crystal & symmetry & case & theory & electronic density of states near the Fermi level (within about 0.2 eV) [states/eV per atom] \\
\hline
orthorhombic WTaO₄ & Cmmm, No. 65 & - & DFT-PBEsol & 0.443 \\
orthorhombic PtRuSr & Imma, No. 74 & with the lattice vectors of SrFePt & DFT-PBE & 0.870 \\